Simulation summary

| Compound | Case | Method | Remark | ΔE_uptake of the ligand [eV] |
|---|---|---|---|---|
| fluorinated monoclinic HfO₂(1̄11) surface at a F coverage of 18.3 nm⁻² | reaction Hf(SCH3)2* + F* + CH3SH(g) → Hf(SCH3)3* + HF(g) at a top Hf atom (originally bonded to 6 F; already out on the surface, 6.3 Å from its lattice site), surface: rebuilt, cell area: 1.31 nm² | RPBE//r²SCAN+rVV10 | not checked against measurements; includes a rearrangement of the surface; the surface has many rebuilt forms, and lower ones may exist; the surface is metastable, as it has a lower form | 1.12 |
| glassy HfOF₂ | reaction Hf* + CO(g) → Hf(CO)* at a top Hf atom (originally bonded to 6 F), surface unit cell of 1.39 nm² | r²SCAN+rVV10 | not checked against measurements; a state may be metastable; one site of one small amorphous model | -0.55 |
| glassy ZrF₄ | reaction ZrI2* + F* + HI(g) → ZrI3* + HF(g) at a top Zr atom (originally bonded to 6 F), surface unit cell of 1.39 nm² | HSE06-D3(BJ)//r²SCAN+rVV10 | not checked against measurements; one site of one small amorphous model | 0.94 |
| clean NiO(100) surface | reaction NiCl2(CO)* + CO(g) → NiCl2(CO)2* at a top Ni atom (originally bonded to 5 O), surface unit cell of 1.38 nm² | RPBE//r²SCAN+rVV10 | not checked against measurements; a state may be metastable; another spin state is close in energy; electrons also move or pair | -0.67 |
| LiF(100) | reaction Li* + F* + NH3(g) → Li(NH2)* + HF(g) at a top Li atom (originally bonded to 5 F), 1.18 nm² cell | ωB97M-V//r²SCAN+rVV10 | not checked against measurements | 2.26 |
| fluorinated α-phase Al₂O₃(0001) with 10.2 F per square nanometre | reaction Al(OH)2* + F* + H2O(g) → Al(OH)3* + HF(g) at a top Al atom (originally bonded to 3 F and 3 O), surface: rebuilt, cell area: 1.37 nm² | HSE06-D3(BJ)//r²SCAN+rVV10 | not checked against measurements; a state may be metastable; the surface has many rebuilt forms, and lower ones may exist | -0.08 |
| α-AlF₃(011̄2), six-coordinated site | reaction AlH* + F* + H2(g) → AlH2* + HF(g) at a top Al atom (originally bonded to 6 F), surface unit cell of 1.92 nm² | RPBE//r²SCAN+rVV10 | not checked against measurements | 1.84 |
| (110) CuBr surface | reaction Cu* + pyridine(g) → Cu(py)* (py = pyridine) at a top Cu atom (originally bonded to 3 Br), surface unit cell of 1.78 nm² | rev-vdW-DF2//r²SCAN+rVV10 | not checked against measurements; the whole slab distorted, so it may not be the real surface | -1.02 |
| GaF₃(011̄2) + 1 GaF₃ unit | reaction Ga* + F* + Si(CH3)3(OCH3)(g) → Ga(OCH3)* + SiF(CH3)3(g) at the added Ga atom (originally bonded to 6 F), surface unit cell of 2.01 nm² | r²SCAN+rVV10 | not checked against measurements; a state may be metastable | -0.95 |
| SnF4(001) | reaction Sn* + F* + C2H6(g) → Sn(C2H5)* + HF(g) at a top Sn atom (originally bonded to 6 F), 1.65 nm² cell | rev-vdW-DF2//r²SCAN+rVV10 | not checked against measurements | -0.13 |
| clean MgO(100) surface | reaction MgCl2(N2H4)* + N2H4(g) → MgCl2(N2H4)2* at a top Mg atom (originally bonded to 5 O), surface unit cell of 1.41 nm² | rev-vdW-DF2//r²SCAN+rVV10 | not checked against measurements; a state may be metastable | -1.06 |
| ScF₃(100) (5-fold-coordinated site) | reaction Sc(N2H4)* + N2H4(g) → Sc(N2H4)2* at a top Sc atom (originally bonded to 5 F), surface unit cell of 1.62 nm² | r²SCAN+rVV10 | not checked against measurements; a state may be metastable; includes a rearrangement of the surface | -1.20 |
| GaN(0001) with F at three quarters of a monolayer relative to the top Ga layer | reaction Ga(NMe2)2* + F* + HNMe2(g) → Ga(NMe2)3* + HF(g) at a top Ga atom (originally bonded to 3 N and 3 F), surface unit cell of 1.40 nm² | rev-vdW-DF2//r²SCAN+rVV10 | not checked against measurements; a state may be metastable; includes a rearrangement of the surface; the polar slab has an unscreened field | 1.86 |
| (101̄4) MnCl₂ surface | reaction Mn(THF)* + THF(g) → Mn(THF)2* at a top Mn atom (originally bonded to 5 Cl), surface unit cell of 1.58 nm² | rev-vdW-DF2//r²SCAN+rVV10 | not checked against measurements; a state may be metastable | -0.43 |
| amorphous SiO₂ presenting 1.4 free OH per nm² | reaction Si(acac)* + Hacac(g) → Si(acac)2* + H* (on O) at a top Si atom (originally bonded to 4 O), surface unit cell of 1.45 nm² | RPBE//r²SCAN+rVV10 | not checked against measurements; a state may be metastable; another Si also takes a fifth neighbour, which the equation doesn't show; crowded by its periodic images; one patch of a glass that a learned potential made; the site is in a strained three-membered ring; the surface is metastable, as it has a lower form | 0.39 |
| bare bixbyite Y2O3(111) | reaction Y(CH3COO)* + CH3COOH(g) → Y(CH3COO)2* + H* (on O) at a top Y atom (originally bonded to 5 O), 1.94 nm² cell | ωB97M-V//r²SCAN+rVV10 | not checked against measurements; a state may be metastable | -2.10 |
| rutile-structured SnO₂(110) after surface fluorination to 9.3 F/nm² | reaction Sn* + F* + SiI4(g) → SnI* + SiFI3(g) at a top Sn atom (originally bonded to 5 O and 1 F), surface unit cell of 1.29 nm² | r²SCAN+rVV10 | not checked against measurements; sensitive to the slab's thickness | -1.01 |
| glassy HfF₄ | reaction Hf(NMe2)3* + F* + Ga(NMe2)3(g) → Hf(NMe2)4* + GaF(NMe2)2(g) at a top Hf atom (originally bonded to 6 F), surface unit cell of 1.39 nm² | rev-vdW-DF2//r²SCAN+rVV10 | not checked against measurements; a state may be metastable; one site of one small amorphous model | 0.99 |